Computed values

Compound & Symmetry & Functional & γ$_{RPA}$ [J/m²] \\
\hline
BaHf$_2$N$_3$ & P$\bar{3}$m1 & RPA on RPBE's orbitals, for r2SCAN's lowest face & 0.90 \\
CaYNiGa$_3$ & P$\bar{4}$m2 & RPA on RPBE's orbitals, for r2SCAN's lowest face & 0.61 \\
FeSi-type PdAl & - & RPA on RPBE's orbitals, for r2SCAN's lowest face & 1.74 \\
CuAu-ordered copper aluminium disulphide & - & RPA on RPBE's orbitals, for r2SCAN+rVV10's lowest face & 0.42 \\
double perovskite Sr$_2$AlSbO$_6$ & - & RPA on RPBE's orbitals, for r2SCAN's lowest face & 1.47 \\
LiAgAl$_6$ & Fm$\bar{3}$m & RPA on RPBE's orbitals, for r2SCAN's lowest face & 0.87 \\
Sr$_4$Hf$_3$O$_{10}$ & I4/mmm & RPA on RPBE's orbitals, for r2SCAN's lowest face & 0.98 \\
Ru2AlSi & P4/mmm & RPA on RPBE's orbitals, for r2SCAN's lowest face & 2.47 \\